DFT results

- NbW2CN2 (Cm), +1.5% biaxial strain in the (001) plane: rev-vdW-DF2 average DOS within approximately ±0.2 eV of the Fermi level 0.310 states/eV per atom, E(ε) − E(0) 10.29 meV atom⁻¹, mean in-plane stress (negative in compression) 10.21 GPa
- In₂AlAsSb₂ (P3m1, #156): PET-OMat-S (machine-learned potential) B0 42 GPa
- CdHgS₂ (cadmium mercury sulfide) (P3m1, #156), -1% uniaxial strain along [11-20]: r²SCAN theoretical minimum direct energy gap 0.482 eV
- MgZnO₂ (magnesium zinc oxide) (Cm, #8), Cm order with 44% unlike pairs: MACE-MPA-0 (machine-learned potential) relative energy vs. the Cm ordering with 56% heteroatomic pairs 2.776 meV atom⁻¹